Simulation summary

| Formula | System | Functional | Remark | Result |
|---|---|---|---|---|
| gas-phase reaction MoOF4 + Si(OCH3)(OSiH3)3 → Mo(OSi(OSiH3)3)(CH3O)F4 | second reactant: a molecular model of a methoxy group; surface modeled: silica | ωB97X-D3(BJ) (ωB97X-V for some structures) | - | S(products) − S(reactants) at 298 K and 1 bar -186.4 J/(mol K); zero-point energy difference (products minus reactants) 3.3 kJ mol⁻¹ |
| gas-phase ligand-exchange reaction InCl3 + Ga(CH3)3 → In(CH3)Cl2 + Ga(CH3)2Cl | - | ωB97X-D3(BJ) | - | S(products) − S(reactants) at 298 K and 1 bar 16.1 J/(mol K); zero-point energy difference (products minus reactants) 2.7 kJ mol⁻¹ |
| WCl6 + HN(CH3)2 → W(N(CH3)2)Cl5 + HCl (protonolysis, gas phase) | - | ωB97X-D3(BJ) | - | S(products) − S(reactants) at 298 K and 1 bar -6.5 J/(mol K) |
| gas-phase ligand exchange MoCp2Cl2 + BH3 → MoHCp2Cl + BH2Cl | - | ωB97X-D3(BJ) | - | S(products) − S(reactants) at 298 K and 1 bar 4.9 J/(mol K); zero-point energy difference (products minus reactants) 3.7 kJ mol⁻¹ |
| gas-phase abstraction Rh(Me-amd)(CO)2 + NH2 → Rh(CH3NC(CH3)NCH2)(CO)2 + NH3 | Me-amd: N,N'-dimethylacetamidinate | ωB97X-D3(BJ) | - | S(products) − S(reactants) at 298 K and 1 bar -8.7 J/(mol K); zero-point energy difference (products minus reactants) 7.4 kJ mol⁻¹ |
| gas-phase reaction WBr5 + HCl → WBr4Cl + HBr | - | ωB97X-D3(BJ) | - | S(products) − S(reactants) at 298 K and 1 bar 2.7 J/(mol K); zero-point energy difference (products minus reactants) -0.5 kJ mol⁻¹ |
| gas-phase ligand-exchange reaction SnCl4 + SiF4 → SnCl3F + SiClF3 | - | ωB97X-D3(BJ) | - | S(products) − S(reactants) at 298 K and 1 bar 25.8 J/(mol K); zero-point energy difference (products minus reactants) -1.4 kJ mol⁻¹ |
| the gas-phase reaction WF6 + Si(OSiH3)3 → WF5 + SiF(OSiH3)3 | second reactant: a molecular model of an E′ centre, which is a threefold Si with an unpaired electron; surface modeled: silica | ωB97X-D3(BJ) | - | S(products) − S(reactants) at 298 K and 1 bar 19.8 J/(mol K) |
| gas-phase oxidative addition of CH3OH at Ru(cod)(CO)2 to form RuH(CH3O)(cod)(CO)2 | cod: 1,5-cyclooctadiene | ωB97X-D3(BJ) | - | S(products) − S(reactants) at 298 K and 1 bar -177.6 J/(mol K); zero-point energy difference (products minus reactants) 1.5 kJ mol⁻¹ |
| gas-phase abstraction Nb((CH3)3CN)(N(CH3)2)3 + CH3 → Nb((CH3)3CN)(CH3NCH2)(N(CH3)2)2 + CH4 | - | ωB97X-D3(BJ) | - | S(products) − S(reactants) at 298 K and 1 bar 16.4 J/(mol K); zero-point energy difference (products minus reactants) 1.4 kJ mol⁻¹ |
| RhCl3 + HN(CH3)2 → Rh(N(CH3)2)Cl2 + HCl (protonolysis, gas phase) | - | ωB97X-D3(BJ) | a ground state's spin is unsure | S(products) − S(reactants) at 298 K and 1 bar -1.4 J/(mol K); zero-point energy difference (products minus reactants) -14.9 kJ mol⁻¹ |
| the gas-phase protolysis SiHCl(CH3)2 + H2 → SiH2ClCH3 + CH4 | - | ωB97X-D3(BJ) | - | S(products) − S(reactants) at 298 K and 1 bar 19.1 J/(mol K); zero-point energy difference (products minus reactants) 15.5 kJ mol⁻¹ |